Simulation summary

When the initial uptake of bis(tert-butylimido)bis(dimethylamido)molybdenum after the inhibitor (dimethylamino)trimethylsilane (100 Pa; a layer with a one-molecule gap in each cell wherever it stays) on bare TiN(100) vs. amorphous SiO2 (4.1 OH nm⁻²) (precursor pressure of 10 Pa) is calculated with transition-state theory on optB88-vdW//r²SCAN+rVV10 (no better than guessing on published processes) (remark: r2SCAN+rVV10 missed its lab check on sticking probabilities; first steps on ideal surfaces, not a film's selectivity; one patch of a glass that a learned potential made; the slab has a lower form; this approach missed its lab check on selectivity; uptake on SiO2 is rough; uptake on TiN(100) may be too high), the log10(rate on TiN(100) / rate on SiO2) at 150 °C is 0.0 and the log10(rate on TiN(100) / rate on SiO2) at 250 °C is 0.8.